| compound | case | functional | remark | lowest segregation energy, referenced to a substitutional site in bulk Mo (negative values favour segregation) [eV] |
|---|---|---|---|---|
| Nb at the Σ5 symmetric tilt grain boundary with [001] tilt axis and (210) GB plane in bcc Mo | one solute atom per 0.89 nm² | RPBE | the same calculation in r2SCAN missed its lab check | -0.20 |